InGa5Al2N8 (space group I-4m2), neutral Li interstitial, 32-atom cell, from the pure elements
functional: SevenNet-l3i5+D3(BJ) (machine-learned potential)
E_f: 0.91 eV

orthorhombic ScTaO4 (space group Cmmm), V_O⁰ center (next to 2 Sc and 1 Ta), pure-element reservoirs, 24-atom supercell
functional: SevenNet-l3i5 (machine-learned potential)
E_f: 6.38 eV

monoclinic HfTa4C5 (space group C2/m), V_Ta⁰ center (site 2 of 2), pure-element reservoirs, 30-atom supercell
functional: GGA-PBEsol
E_f: 5.09 eV

orthorhombic Ru2Pt (space group Immm), V_Pt⁰ center, Ru-rich limit, 27-atom supercell
functional: GGA-PBE
remark: doubtful: it includes the strain energy of another functional's geometry
E_f: 2.10 eV

fcc Ru, V_Ru⁰ center, pure-element reservoirs, 27-atom supercell
functional: GGA-PBEsol
E_f: 2.78 eV

AlB2-type YB2, V_Y⁰ center, Y-rich limit, 24-atom supercell
functional: r²SCAN
E_f: 4.74 eV

tetragonal HfTiZr2O8 (space group I-42m), Hf_i⁰ center, pure-element reservoirs, 24-atom supercell
functional: PET-OMAD-S (machine-learned potential)
E_f: 2.82 eV

orthorhombic RbBF4 (space group Cmcm), V_Rb⁰ center, pure-element reservoirs, 36-atom supercell
functional: GGA-PBEsol
E_f: 7.58 eV

hexagonal ordered W0.5Mo0.5Se2 (space group P-6m2), Se_Mo⁰ center, (0001) biaxial strain ε = -1.2%, 24-atom cell, relative to the pure elements
functional: PBE+D3(BJ)
E_f: 5.34 eV

Au2Ag (space group P-3m1), neutral Au vacancy, 27-atom cell, Ag-rich
functional: MACE-MPA-0 (machine-learned potential)
E_f: 0.54 eV

monoclinic W3Ag (space group P2/m), V_W⁰ center (site 2 of 2), Ag-rich limit, 24-atom supercell
functional: MACE-MPA-0 (machine-learned potential)
E_f: 2.31 eV

BaTiSi3O9 (space group P-6c2), neutral Ba interstitial, 28-atom cell, from the pure elements
functional: r²SCAN
remark: doubtful: the run may have ended in a false, metastable or unconverged electronic or spin state
E_f: 0.11 eV

rhombohedral Nb3CP2 (space group R32), O_i⁰ center, pure-element reservoirs, 24-atom supercell
functional: GGA-PBEsol
E_f: -2.67 eV

monoclinic GeSi2N4 (space group Pm), V_N⁰ center (site 4 of 8), pure-element reservoirs, 28-atom supercell
functional: PET-OMat-S (machine-learned potential)
E_f: 2.19 eV

trigonal InGaBAs3 (space group P3m1), In_Ga⁰ center, pure-element reservoirs, 24-atom supercell
functional: DFT-LDA
remark: doubtful: it includes the strain energy of another functional's geometry
E_f: 0.36 eV

cubic Au2Pb (space group Fd-3m), V_Pb⁰ center, Pb-rich limit, 24-atom supercell
functional: r²SCAN
remark: doubtful
E_f: 0.61 eV